Calculations on PdCu14Si [Amm2] with r²SCAN yield a Pd-4d N(E_F) per eV per Pd atom of 0.25, a Cu-3d N(E_F) per eV per Cu atom of 0.11 and a Si-3p N(E_F) per eV per Si atom of 0.53.

Calculations on Ti2CrPt2CuAl2 [P-4m2, tetragonal] with r²SCAN yield a Ti-3d N(E_F) per eV per Ti atom of 0.47, a Cr-3d N(E_F) per eV per Cr atom of 0.78, a Pt-5d N(E_F) per eV per Pt atom of 0.17, a Cu-3d N(E_F) per eV per Cu atom of 0.090 and an Al-3p N(E_F) per eV per Al atom of 0.15.